Simulation summary

Q: What does MACE-MPA-0 (machine-learned potential) give for tetragonal Sr₂RuSnO₆ (No. 87) (-1% (100) biaxial strain) (remark: not the ground state)?
A: The E_strain is 2.002 meV atom⁻¹ and the mean biaxial stress (tension positive) is -2.451 GPa.

Q: What does PET-OMAD-S (machine-learned potential) give for PdAg2Cu3Sn2 (Pm) (+1.5% shear strain between [010] and [001])?
A: The E_strain is 0.485 meV atom⁻¹ and the shear component of the stress tensor is 0.648 GPa.

Task: estimate the rev-vdW-DF2 result for monoclinic SnGe₃Te₄ (No. 6) (+1% (001) biaxial strain).
Answer: E_strain 1.188 meV atom⁻¹ and mean biaxial stress (tension positive) 0.757 GPa

Task: estimate the GGA-PBEsol result for tetragonal BaNi₂PAs (No. 107) (-0.5% (001) biaxial strain).
Answer: E_strain 0.327 meV atom⁻¹ and mean biaxial stress (tension positive) -0.404 GPa

Q: What does GGA-PBEsol give for tetragonal CuCl (No. 141) (+2.4% strain along the [100] axis, no transverse cell relaxation)?
A: The E_strain is 0.406 meV atom⁻¹ and the applied uniaxial stress (σ > 0 for tension) is 0.595 GPa.

Q: What does rigid-ion Morse (force field) give for rhombohedral MgZnO₂ (No. 160) (+2.4% (0001) biaxial strain)?
A: The E_strain is 9.708 meV atom⁻¹ and the mean biaxial stress (tension positive) is 5.321 GPa.

Q: What does r²SCAN give for α-PbO2-type SnO₂ (No. 60) (-2.25% [100] uniaxial strain)?
A: The E_strain is 2.841 meV atom⁻¹ and the applied uniaxial stress (σ > 0 for tension) is -3.297 GPa.

Q: What does PET-OMat-S+D3(BJ) (machine-learned potential) give for rhombohedral In₄AlP₅ (No. 160) (+2% strain along the [0001] axis, no transverse cell relaxation)?
A: The E_strain is 3.956 meV atom⁻¹ and the applied uniaxial stress (σ > 0 for tension) is 2.581 GPa.

Q: What does rev-vdW-DF2 give for hexagonal GaBS₂ (No. 187) (-2.4% (0001) biaxial strain)?
A: The E_strain is 14.32 meV atom⁻¹ and the mean biaxial stress (tension positive) is -5.696 GPa.

Task: estimate the PBE+D3(BJ) result for W3MoS2Se6 (P3m1) (+1.6% biaxial strain in the (0001) plane, other dimensions held).
Answer: E_strain 7.163 meV atom⁻¹ and mean biaxial stress (tension positive) 3.747 GPa

Task: estimate the GGA-PBEsol result for InN (-1.5% (0001) biaxial strain).
Answer: E_strain 5.932 meV atom⁻¹ and mean biaxial stress (tension positive) -3.943 GPa

Q: What does r²SCAN give for a freestanding sheet of VMoO₅ (uniaxially strained in-plane by +2%, normal to a shortest lattice vector, remaining dimensions unchanged)?
A: The E_strain is 3.270 meV atom⁻¹ and the uniaxial membrane stress (negative in compression) is -0.906 N/m.